According to rev-vdW-DF2, BN (P-6m2) has a formation energy of -1.37 eV/atom. In experiments on BN (hexagonal, P63/mmc), the formation enthalpy is -60.7 kcal/mol (298 K, combustion calorimetry). At the PBE+U level, Co2Zn2Ta2O9 (cobalt zinc tantalum oxide) (P-3c1) shows a formation energy of -2.36 eV/atom. At the DFT (PBE) level, SiGeO4 (Cmmm) shows a formation energy of -2.09 eV/atom. At the DFT (PBEsol) level, FeCo3GeSi3 (R3) shows a formation energy of -0.57 eV/atom.